Calculations on tetragonal In1 Na1 Te2 in I-42d with r²SCAN+rVV10 yield a ΔH_f of -0.71 eV/atom.

With r2SCAN, we obtain for hexagonal C1 Hf2 Pb1 in P63/mmc a bulk modulus K of 134 GPa.

Calculations on tetragonal ordered Mg0.2Cd0.8Se in I-4 with G0W0 from r²SCAN (with r²SCAN's spin-orbit coupling added) yield a minimum vertical band gap from one-shot GW with spin-orbit coupling of 2.13 eV and a theoretical energy difference between the lowest direct and fundamental quasiparticle gaps (G₀W₀ including spin–orbit coupling) of 0.00 eV.

With PBEsol, we obtain for monoclinic Hf2 N3 Y2 in C2/m a ΔH_f of -1.64 eV/atom.

With r²SCAN+rVV10, we obtain for the hexagonal Sc5 Sn3(0001) surface in P63/mcm a work function Φ of 2.97 eV.

With r²SCAN+rVV10, we obtain for tetragonal La1 Ru1 Sb2 in P4/nmm a magnetic moment per atom of 0.00 Bohr magnetons per atom.

Calculations on the orthorhombic perovskite LaCrO3(101) surface with HSE06, as a correction to r²SCAN+rVV10 yield a HSE06 ionization potential of 4.06 eV and an electron affinity χ calculated with HSE06 of -0.36 eV.

Calculations on the cubic Mn3 Ni12 Sb1(110) surface in Im-3m with r2SCAN yield a surface formation energy of 2.09 J m⁻².

Calculations on monoclinic Ca2 Mn3 O20 Sr7 V2 in C2/m with r²SCAN+U yield a ΔH_f of -2.85 eV/atom.

With PBEsol, we obtain for tetragonal Nb5 P4 Pd4 in I4/m a bulk modulus K of 216 GPa.

With r2SCAN, we obtain for triclinic Ag16 Cd7 Mo1 O32 Si8 in P1 a volume per atom of 13.4 Å3/atom.

With HSE06, we obtain for Rb2SnAs2 in Ibam a theoretical VBM–CBM gap of 1.58 eV.

With r2SCAN, we obtain for the orthorhombic Se1 Te2 Zn3(010) surface in Imm2 a VBM depth below vacuum of 5.49 eV.

With r²SCAN+rVV10, we obtain for the tetragonal Bi1 Ga1 Ge2(114) surface in I-42d a surface formation energy of 0.75 J m⁻².

With r2SCAN, we obtain for triclinic La15 O72 Si24 Y1 in P1 a mass per unit volume of 4.12 g/cm3, an E_compound − E_competing phases of 43 meV/atom and an E_coh per atom of 6.74 eV/atom.

With HSE06, we obtain for hexagonal Al1 In1 Se3 in P61 a magnetic moment per atom of 0.00 Bohr magnetons per atom.

With r²SCAN+rVV10, we obtain for the hexagonal Bi5 La3 Mg1(10-10) surface in P63/mcm a surface formation energy of 0.64 J m⁻².

With r2SCAN, we obtain for the triclinic Na2 O7 Se2(110) surface in P-1 a surface formation energy of 0.23 J m⁻².

Calculations on the S interstitial (S_{i}) in monoclinic N6 Ta3 Y1 in P21/m with r2SCAN yield a binding energy of an extra sulfur atom to the host lattice of -3.41 eV, a volume occupied by a single inserted S atom of 30.4 Å3 and a change in total cell magnetisation on addition of one sulfur atom of 0.00 μ_B.

Calculations on monoclinic Ag2 Al3 Ga1 Tb2 in P2/m (NM calculation) with r2SCAN yield a volume per atom of 19.6 Å3/atom.

Calculations on the orthorhombic Fe1 Ni4(001) surface in Cmmm with r2SCAN yield a surface formation energy of 2.61 J m⁻².

Calculations on monoclinic Fe1 S6 Ta2 in Cm with r²SCAN+rVV10 yield a mass per unit volume of 6.13 g/cm3, an E_compound − E_competing phases of 42 meV/atom and an E_coh per atom of 5.41 eV/atom.

With r2SCAN, we obtain for tetragonal Bi2 O6 Tl1 in P42/mnm a volume per atom of 14.6 Å3/atom.

Calculations on orthorhombic Ca2 Se4 Sn1 in Pnma with r2SCAN yield a bulk modulus K of 36 GPa.